Calculated properties

crystal & symmetry & method & worst-axis resistivity scaling figure of merit ρ0 × λ [×10⁻¹⁶ Ω m²] \\
\hline
Ca2ZrTaN4 & #10 & DFT (r2SCAN) & 19.9 \\
ScPt5B & P4/mmm & DFT (r2SCAN) & 12.9 \\
Sr2Pd6P & #12 & DFT (r2SCAN) & 24.4 \\
NiAuF & #36 & DFT (r2SCAN) & 111 \\
RhIrIn2 & #47 & DFT (r2SCAN) & 23.3 \\
BaPd3Si2 & #12 & DFT (r2SCAN) & 32.3 \\
YPd3Zn9 & C2/m & DFT (r2SCAN) & 18.0 \\
Sr8IrGa2 & #12 & DFT (r2SCAN) & 60.0 \\